DFT results

| Compound | System | Method | Remark | IR intensity per cell with the field normal to the surface [km/mol] |
|---|---|---|---|---|
| (101)-oriented alpha-cristobalite SiO2 with 4.9 Q3 Si-OH surface sites per nm² | band of the Hf-O stretch of OH bonded to Hf (one mode per cell) at the reacting site before the step O-HfCl2(OH)* + H2O → O-HfCl(OH)2* + HCl (earlier: HfCl4 binds at O-H and loses Cl as HCl, then H2O replaces the grafted group's Cl with OH, releasing HCl), supercell cross-section 1.6 nm² | r²SCAN+rVV10 | not checked against measurements; less sure, as it couples to atoms that were held | 0.2 |